[rev-vdW-DF2] hydroxylated α-cristobalite SiO₂(101) (single silanols, 4.9 OH/nm²), band of the antisymmetric C-H stretch of CH3 bonded to Si (6 modes per cell) at the reacting site before the step O-SiMe3* + ZnEt2 → O-ZnEt* + SiMe3Et (earlier: SiMe3(NMe2) binds at O-H and loses NMe2 as HNMe2), 1.6 nm² cell: mean length of the stretching bonds = 1.103 Å